First-principles data

With r²SCAN, we obtain for Cu<sub>5</sub>Ni<sub>2</sub> [Immm] a volume of 11 Å³/atom.
With HSE, we obtain for Cd<sub>2</sub>OS [Pmmn] a volume of 18 Å³/atom.